Compound  Case  Functional  Remark  Interatomic distance between bonded C and H atoms [Å]  Interatomic distance between bonded C and O atoms [Å]  C–C bond length [Å]  Δz above the uppermost heavy atom of the adsorbate-free surface [Å]
amorphous SiO2 with 4.1 Si-CH3 per nm²  C atom (in a molecule with no bond to the surface; bonded to 2 H, O and C; one of 4 alike) of intact adsorbed Si(OEt)4, coverage 0.69 per nm²  r2SCAN+rVV10  one small patch, and a learned potential made the glass  1.09  1.43  1.51  -1.0